{"formula": "(0001) KZnSb surface", "sg": "P63/mmc", "xc": "DFT-r2SCAN", "remark": "may be polar", "specific surface energy [J/m^2]": 0.7}
{"formula": "(0 1 0) Sr2Ni9Sn surface", "sg": "Cmmm", "xc": "DFT-r2SCAN", "specific surface energy [J/m^2]": 1.2}
{"formula": "SrTi7Al24", "sg": "P4/mmm", "case": "(112) surface", "xc": "DFT-r2SCAN", "specific surface energy [J/m^2]": 1.5}
{"formula": "(10-11) Ti2GaO surface", "sg": "P63/mmc", "xc": "DFT-r2SCAN", "specific surface energy [J/m^2]": 1.4}
{"formula": "KLi3Al4Se6", "sg": "C2/m", "case": "(10-1) surface", "xc": "r2SCAN+rVV10", "specific surface energy [J/m^2]": 0.5}
{"formula": "(1 1 -1) Ag2In2GeSe6 surface", "sg": "Cc", "xc": "r2SCAN+rVV10", "specific surface energy [J/m^2]": 0.4}
{"formula": "(1 -1 0) CoIn8(PF6)7F6 surface", "sg": "P-1", "xc": "DFT-r2SCAN", "remark": "perhaps lowered by a distortion", "specific surface energy [J/m^2]": 0.1}
{"formula": "(2 1 1) NbBe surface", "sg": "Pm-3m", "xc": "r2SCAN+rVV10", "specific surface energy [J/m^2]": 2.3}